r2SCAN+D3(BJ) predicts that ordered GaTe$_{0.5}$Se$_{0.5}$ [R3m] (under biaxial strain of +1.5% in the (0001) plane) has a strain energy E$_{s}$ of 3.694 meV atom⁻¹ and a direction-averaged in-plane stress σ$_{ip}$ (positive for tension) of 1.474 GPa. PET-OMat-S (machine-learned potential) predicts that Hf$_{2}$MoN [Immm] has a formation energy of -0.67 eV atom⁻¹.